crystal	space group	system	theory	calculated electronic band gap [eV]	expt.
Ba₄MgAgSn₄	Cm, #8	applied [100]–[010] shear of +6.75%	vdW-DF2	0.00	-
cubic perovskite LaAlO₃	-	-	BLYP	3.60	LaAlO3 (perovskite): band gap 5.6 eV (d-state bandgap)
MgTi₂O₄	Cmcm, #63	(001) plane strained biaxially by +3%, remaining dimensions unchanged	DFT (r2SCAN)	0.00	-
Fe₂Co₃PtNi₂	Cmmm, #65	-	MS0	0.00	-